Si(100)-(2×1) with every dimer capped by one OH and one H, the OH groups aligned on one side of the row, C atom (in a molecule with no bond to the surface; bonded to H, O and 2 C) of intact adsorbed iPrOH, coverage 0.85 per nm² by HSE06 ΔSCF on r2SCAN+rVV10 geometries -> C 1s binding energy (referenced to the vacuum level of the adsorbate-free surface, calibrated to one measured line) 291.00 eV
hydroxylated α-cristobalite SiO2(101) (single silanols, 4.9 OH/nm²), C atom (in C3H10NOSi; bonded to 3 H and Si) of the adsorbed product of the step O-SiMe2(NMe2)* + H2O → O-SiMe(NMe2)(OH)* + CH4 (earlier: SiMe2(NMe2)2 binds at O-H and loses NMe2 as HNMe2), coverage 0.61 per nm² by PBEsol ΔSCF on r2SCAN+rVV10 geometries (remark: its lab check passed, but had no case like this; the product may have lower forms) -> C 1s binding energy (referenced to the vacuum level of the adsorbate-free surface, calibrated to one measured line) 290.17 eV
bare TiN(100), C atom (bonded to O and Co) of intact adsorbed CoCp(CO)2, coverage 0.86 per nm² by RPBE ΔSCF on r2SCAN+rVV10 geometries (remark: its lab check passed, but had no case like this; partly dissociated, with a bond stretched by over 18%) -> C 1s core-electron binding energy (CEBE) from EF on a scale anchored to one measured line 285.92 eV
bare Ru(0001), C atom (in C6H13S; bonded to 3 H and C) of reacted HexSH (split into C6H13S (on Ru) and H (on Ru)), coverage 0.99 per nm² by r2SCAN ΔSCF on r2SCAN+rVV10 geometries (remark: its lab check passed, but had no case like this; other products may be lower) -> C 1s core-electron binding energy (CEBE) from EF on a scale anchored to one measured line 284.46 eV
hydroxylated α-Al2O3(0001), with 15.3 bridging OH per nm², C atom (bonded to 3 H and Al; one of 2 alike) of intact adsorbed AlMe2(OiPr), coverage 0.73 per nm² by HSE06 ΔSCF on r2SCAN+rVV10 geometries (remark: its lab check passed, but had no case like this) -> C 1s binding energy (referenced to the vacuum level of the adsorbate-free surface, calibrated to one measured line) 287.44 eV
fluorinated m-HfO2(-111) at a coverage of 18.3 F atoms nm⁻², C atom (bonded to 3 H and O) of intact adsorbed MeOH, coverage 0.76 per nm² by PBEsol ΔSCF on r2SCAN+rVV10 geometries (remark: its lab check passed, but had no case like this; the surface is metastable, as it has a lower form; a bond of the surface opens) -> C 1s binding energy (referenced to the vacuum level of the adsorbate-free surface, calibrated to one measured line) 292.85 eV
bare Mo(110), C atom (bonded to 2 H and 2 C; one of 2 alike) of intact adsorbed tricarbonyl(1,3-cyclohexadiene)ruthenium, coverage 0.89 per nm² by PBEsol ΔSCF on r2SCAN+rVV10 geometries (remark: its lab check passed, but had no case like this; a charge-transfer final state, so the main line may lie higher) -> C 1s core-electron binding energy (CEBE) from EF on a scale anchored to one measured line 284.80 eV